## B19 VPt (space group Pmma)
PBEsol+DMFT results
largest lasting moment of a d shell in the paramagnet: 0.478 μB
largest instantaneous moment of a d shell: 1.969 μB
mass enhancement of the quasiparticles: 1.488

## NiCu2In (space group No. 123)
PBEsol+DMFT results
largest lasting moment of a d shell in the paramagnet: 0.077 μB
largest instantaneous moment of a d shell: 0.951 μB
mass enhancement of the quasiparticles: 1.236

## V3GaO6 (space group No. 146), fixed ScV3O6 cell
PBEsol+DMFT results
largest lasting moment of a d shell in the paramagnet: 1.947 μB
largest instantaneous moment of a d shell: 2.153 μB

## YNiSb (space group No. 194), fixed YNiAs cell
PBEsol+DMFT results
largest lasting moment of a d shell in the paramagnet: 0.025 μB
largest instantaneous moment of a d shell: 0.920 μB
mass enhancement of the quasiparticles: 1.054

## Ti2Pt2InBi (space group I-42d)
PBEsol+DMFT results
largest lasting moment of a d shell in the paramagnet: 0.039 μB
largest instantaneous moment of a d shell: 1.607 μB

## LuPd4In (space group No. 216)
PBEsol+DMFT results
largest lasting moment of a d shell in the paramagnet: 0.019 μB
largest instantaneous moment of a d shell: 0.710 μB
mass enhancement of the quasiparticles: 1.029

## quaternary Heusler MnCoNiSn, (001) biaxial strain, ε = -0.5%
PBEsol+DMFT results
largest lasting moment of a d shell in the paramagnet: 3.602 μB
largest instantaneous moment of a d shell: 3.740 μB

## HfRuC (space group No. 189)
PBEsol+DMFT results
largest lasting moment of a d shell in the paramagnet: 0.098 μB
largest instantaneous moment of a d shell: 1.509 μB
mass enhancement of the quasiparticles: 1.100

## Co2FeSi (space group No. 225), under uniaxial strain of -3.6% in the [001] direction
PBEsol+DMFT results
largest lasting moment of a d shell in the paramagnet: 2.474 μB
largest instantaneous moment of a d shell: 2.691 μB

## MnPd (space group No. 65)
PBEsol+DMFT results
remark: not the ground state
largest lasting moment of a d shell in the paramagnet: 3.886 μB
largest instantaneous moment of a d shell: 3.980 μB

## Pt2Fe7 (space group No. 162)
PBEsol+DMFT results
largest lasting moment of a d shell in the paramagnet: 2.231 μB
largest instantaneous moment of a d shell: 2.620 μB

## NiO (space group No. 131)
PBEsol+DMFT results
largest lasting moment of a d shell in the paramagnet: 1.805 μB
largest instantaneous moment of a d shell: 1.860 μB

## Ta4MoC4 (space group No. 87)
PBEsol+DMFT results
largest lasting moment of a d shell in the paramagnet: 0.085 μB
largest instantaneous moment of a d shell: 1.737 μB
mass enhancement of the quasiparticles: 1.047

## LaFe2Si (space group No. 166)
PBEsol+DMFT results
largest lasting moment of a d shell in the paramagnet: 1.166 μB
largest instantaneous moment of a d shell: 2.025 μB
mass enhancement of the quasiparticles: 2.859

## Hf3Fe2CoPt6 (space group No. 12)
PBEsol+DMFT results
largest lasting moment of a d shell in the paramagnet: 1.971 μB
largest instantaneous moment of a d shell: 2.376 μB

## half-Heusler ScPdSb (space group No. 216)
PBEsol+DMFT results
largest lasting moment of a d shell in the paramagnet: 0.007 μB
largest instantaneous moment of a d shell: 0.733 μB

## Co4Zn (space group No. 87), external pressure of 16 GPa
PBEsol+DMFT results
largest lasting moment of a d shell in the paramagnet: 0.621 μB
largest instantaneous moment of a d shell: 1.530 μB
mass enhancement of the quasiparticles: 2.037

## CsPdBr3 (space group No. 12), (100) biaxial strain, ε = +3%
PBEsol+DMFT results
largest lasting moment of a d shell in the paramagnet: 0.000 μB
largest instantaneous moment of a d shell: 0.800 μB

## Ba2LaRuO6 (space group R-3), -1% uniaxial strain along [0001]
PBEsol+DMFT results
remark: not the ground state
largest lasting moment of a d shell in the paramagnet: 2.384 μB
largest instantaneous moment of a d shell: 2.697 μB

## delafossite CoPdO2
PBEsol+DMFT results
largest lasting moment of a d shell in the paramagnet: 0.047 μB
largest instantaneous moment of a d shell: 1.030 μB
mass enhancement of the quasiparticles: 1.220

## BaPd2Sn (space group No. 166)
PBEsol+DMFT results
largest lasting moment of a d shell in the paramagnet: 0.015 μB
largest instantaneous moment of a d shell: 0.576 μB
mass enhancement of the quasiparticles: 1.007

## CuCrO2 (space group No. 63)
PBEsol+DMFT results
largest lasting moment of a d shell in the paramagnet: 2.893 μB
largest instantaneous moment of a d shell: 3.042 μB

## Ca4Fe (space group Pm-3m), on the lattice of Ca4Pt
PBEsol+DMFT results
largest lasting moment of a d shell in the paramagnet: 2.058 μB
largest instantaneous moment of a d shell: 2.192 μB
mass enhancement of the quasiparticles: 1.036

## TaMoPt2 (space group No. 47)
PBEsol+DMFT results
largest lasting moment of a d shell in the paramagnet: 0.152 μB
largest instantaneous moment of a d shell: 1.761 μB
mass enhancement of the quasiparticles: 1.072

## half-Heusler TiIrSb
PBEsol+DMFT results
largest lasting moment of a d shell in the paramagnet: 0.064 μB
largest instantaneous moment of a d shell: 1.566 μB

## HfNbCS (space group P-6m2)
PBEsol+DMFT results
largest lasting moment of a d shell in the paramagnet: 0.089 μB
largest instantaneous moment of a d shell: 1.682 μB
mass enhancement of the quasiparticles: 1.062

## NiCu2Sn (space group No. 38), fixed AgCu2Sn cell
PBEsol+DMFT results
largest lasting moment of a d shell in the paramagnet: 0.144 μB
largest instantaneous moment of a d shell: 0.987 μB
mass enhancement of the quasiparticles: 1.425

## GeVTe3 (space group No. 148)
PBEsol+DMFT results
largest lasting moment of a d shell in the paramagnet: 2.725 μB
largest instantaneous moment of a d shell: 3.032 μB

## Ta2Co (space group No. 140), (110) biaxial strain, ε = -1%
PBEsol+DMFT results
largest lasting moment of a d shell in the paramagnet: 0.070 μB
largest instantaneous moment of a d shell: 1.433 μB
mass enhancement of the quasiparticles: 1.077

## Ta5Mo3 (space group No. 229)
PBEsol+DMFT results
largest lasting moment of a d shell in the paramagnet: 0.092 μB
largest instantaneous moment of a d shell: 1.738 μB
mass enhancement of the quasiparticles: 1.047

## A15 Mo3Al
PBEsol+DMFT results
largest lasting moment of a d shell in the paramagnet: 0.036 μB
largest instantaneous moment of a d shell: 1.749 μB
mass enhancement of the quasiparticles: 1.101

## B2 CoGa (space group No. 221), (111) biaxial strain, ε = +1%
PBEsol+DMFT results
largest lasting moment of a d shell in the paramagnet: 0.221 μB
largest instantaneous moment of a d shell: 1.377 μB
mass enhancement of the quasiparticles: 1.507